Calculated properties

Task: estimate the RPBE-D3//r2SCAN+rVV10 result for HNMe2 adsorbed on bare β-Ga2O3(010) (coverage 0.73 per nm², intact) (remark: the surface is metastable, as it has a lower form).
Answer: E$_{ads}$ (negative for stable adsorption) -1.95 eV

Task: estimate the r2SCAN+rVV10 result for HexSH adsorbed on α-cristobalite SiO2(101) with 2.4 OSiMe3 and 2.4 OH per nm² (coverage 0.61 per nm², intact) (remark: not checked against measurements; one of several forms of this termination).
Answer: E$_{ads}$ (negative for stable adsorption) -0.63 eV

Task: estimate the HSE06-D3//r2SCAN+rVV10 result for bis(N,N'-diisopropylacetamidinato)cobalt adsorbed on hydroxylated α-Al2O3(0001), with 15.3 bridging OH per nm² (intact molecule, surface coverage 0.73 nm^-2) (remark: not checked against measurements).
Answer: E$_{ads}$ (negative for stable adsorption) -1.35 eV

Q: What does optB88-vdW//rev-vdW-DF2 give for molecularly adsorbed H(acac) on Mo(111) (Hacac: acetylacetone (enol)) (remark: the same calculation in rev-vdW-DF2 missed its lab check)?
A: The adsorption energy (negative values indicate binding) is -2.52 eV and the formation energy referenced to gas-phase CH$_4$, H$_2$O and H$_2$ is 2.71 eV.